First-principles data

Compound; Case; Functional; Remark; Length of the breaking N-H bond in the transition state [Å]; Magnitude of the imaginary vibrational wavenumber at the saddle point, slab kept rigid [1/cm]; Q_ads^TS (Bader, net) [e]; ZPE difference between transition state and initial state [eV]
reaction HiPr-amd* → iPr-amd* + H* on Al-terminated Ni2Al3(10-11); HiPr-amd: N,N'-diisopropylacetamidine, iPr-amd: N,N'-diisopropylacetamidinate; rev-vdW-DF2; -; 1.56; 1272; -2.48; -0.27
reaction CH3NH2* → CH3NH* + H* on Al-terminated D023-ZrAl3(110); -; rev-vdW-DF2; a stray imaginary mode, so a lower structure may lie near; 1.56; 944; -1.02; -0.27
elementary step NH2* → NH* + H* on NH-precovered Ru(10-15) (8.9 NH/nm²); surface cell area 1.35 nm²; rev-vdW-DF2; -; 1.46; 1489; -0.54; -0.28
H–N bond scission of NH* to H* + N* over Pt(111); -; rev-vdW-DF2; -; 1.48; 1139; -0.44; -0.17